Calculations on Nb on Zn's site in ZnInGaO4 (R3m) (ordered model, charge +3, no free-carrier scattering, averaged over directions) with r²SCAN + T-matrix and Boltzmann transport (remark: this method missed its lab check on dopants that give free carriers; the defect's scattering is probably a little low; the real, disordered material conducts heat much less well) yield a defect density threshold for 10% suppression of κ_ph at room temperature of 1.8e+19 per cm³ and a defect density threshold for 50% suppression of κ_ph at room temperature of 4.1e+20 per cm³.

Calculations on the etch step (*O)2Si(OH)2 + COF2(g) → (*O)2SiF(OH) + COF(OH)(g) (COF2 replacing OH) on α-quartz SiO₂(0001) with 9.7 OH per nm², all in geminal Si(OH)2 pairs (lateral cell area of 1.44 nm²) with ωB97M-V//r²SCAN+rVV10 (remark: r2SCAN+rVV10 missed its lab check on barriers) yield a reaction barrier with respect to the adsorbed reactant of 1.24 eV, an E_TS relative to the separated reactants of 0.91 eV, an activation energy of the reverse reaction, measured from the adsorbed products of 2.12 eV and an overall energy barrier, desorption included (largest energy rise from any state to any later state) of 1.24 eV.

With optB88-vdW//rev-vdW-DF2, we obtain for the surface reaction MoCl₂* + H* ⟶ MoCl* + HCl* on the Mo(321) slab (remark: this method puts whole depositions too far uphill) a ΔE of reaction with adsorbates at infinite separation of 2.46 eV.

Calculations on the aqueous cleavage of the Si-Ge bond of SiH2(GeH3)-GeH3 (a cluster model of SiGe) by water (helped by H3PO4) (3 further explicit waters, etchant at 1 mol/L, direct path with no adduct) with PBE0-D3(BJ)/SMD//B3LYP-D4 (remark: this method missed its lab check; a structure keeps a stray imaginary mode) yield a Gibbs free energy of the intermediate (bond cleaved, new group on the central atom) relative to the separated reactants at 25 °C of 124.2 kJ/mol.

Calculations on a C atom (in C6H16HfN2; bonded to 3 H and N; one of 2 alike) of the adsorbed product of the step O-H* + O-Hf(NEtMe)3* → (O)2Hf(NEtMe)2* + HNEtMe (earlier: Hf(NEtMe)4 binds at O-H and loses NEtMe as HNEtMe) on hydroxylated m-HfO₂(001) at a bridging OH coverage of 7.6 nm⁻² (adsorption density 0.95 nm⁻²) with PBEsol ΔSCF on r²SCAN+rVV10 geometries (remark: not checked against measurements; the product may have lower forms) yield a binding-energy offset of the C 1s photoemission line from that of C bonded to one N and 3 H in Hf(NMeEt)4 gas of -0.35 eV.

With HSE06, we obtain for the Si-vacancy pair (Si_Zn–V_Zn) in ZnO (minimum-energy configuration at every charge state) (remark: not checked against measurements) a lowest principal value of the elastic dipole tensor for q = +2, E_F = E_VBM (positive = expansive) of 2.0 eV, a middle eigenvalue of the elastic dipole tensor, charge state +2, E_F at the valence band maximum (positive for lattice expansion) of 3.8 eV and a P_max(q = +2, E_F = E_VBM), largest eigenvalue of the elastic dipole tensor (positive = expansion) of 5.7 eV.

Calculations on the etch step (*Ge)2(*SiH)SiF + HF(g) → (*Ge)(*SiH)SiF2 + *GeH (HF breaking the Si-Ge back bond; Ge in place of two of the site's Si neighbours) on silicon (100)-(2×1) with a single hydrogen on each dimer atom (lateral cell area of 1.18 nm²) with ωB97M-V//r²SCAN+rVV10 (remark: not checked against measurements) yield an adsorption energy of the unreacted molecule (negative = exothermic) of -0.36 eV and a product energy with respect to the separated reactants of -0.73 eV.

Calculations on the gas-phase reaction Zr(nPr)Cl3 → ZrCl3 + nPr with a collision-limit estimate on PBE0-D3(BJ) (remark: not checked against measurements) yield a log10 of an upper bound on the high-pressure rate constant in s⁻¹ at 200 °C of -10.8, a log10 of an upper bound on the high-pressure rate constant in s⁻¹ at 300 °C of -5.6 and a log10 of an upper bound on the high-pressure rate constant in s⁻¹ at 400 °C of -1.9.

With r²SCAN-D4//PBE0-D3(BJ), we obtain for the gas-phase reaction GeCl3(NMe2) → GeCl3 + NMe2 (remark: not checked against measurements) a BDE_298 of 268.7 kJ/mol.

Calculations on the reaction AlH3(N(CH3)3)* → AlH3* + N(CH3)3* on Al/Ir-terminated IrAl(110) with harmonic transition-state theory on RPBE//rev-vdW-DF2 (remark: it probably has a faster way to split) yield a log10 k_fwd (s⁻¹) at 200 °C of 6.5, a log10 k_fwd (s⁻¹) at 300 °C of 7.8, a log10 k_fwd (s⁻¹) at 400 °C of 8.6 and a base-10 logarithm of the reactive sticking coefficient at 300 °C of 0.0.

Calculations on MgAl2Si2 (P-3m1) (r2SCAN structure) with HSE06 + Boltzmann transport with a constant mean free path (remark: not checked against measurements) yield a transverse orbital magnetoresistance Δρ/ρ at Bλ = 100 T nm (averaged over three axes) of 3.6 %, a transverse orbital magnetoresistance Δρ/ρ at Bλ = 1000 T nm (averaged over three axes) of 120 %, an orbital magnetoresistance with field parallel to current (average of three axes, B times mean free path = 100 T nm) of 1.1 % and an orbital magnetoresistance with field parallel to current (average of three axes, B times mean free path = 1000 T nm) of 12 %.

With r²SCAN + T-matrix and Boltzmann transport, we obtain for P on O's site in beta-Ga2O3 (C2/m) (threefold (two tetrahedral Ga neighbors) O site, charge -1, P relaxed off the site, no free-carrier scattering, 1e20 defects/cm³, averaged over directions) (remark: this method missed its lab check on dopants that give free carriers; the defect's scattering is probably a little low) a lattice contribution to the thermal conductivity at 200 K of 21.2 W/(m·K), a lattice contribution to the thermal conductivity at 400 K of 10.9 W/(m·K) and a lattice contribution to the thermal conductivity at 600 K of 7.52 W/(m·K).